crystal	symmetry	system	functional	quantum efficiency at 580 nm [%]	bandwidth-efficiency product [GHz]
Zn3TeSe2	Cc	wavelength: 580, thickness: 500, diameter: 5, bias: 0, gap: G0W0, bands: semilocal	a photodiode's simulation (drift-diffusion, with G0W0's gap and AMSET on r²SCAN's bands)	0.00	0.00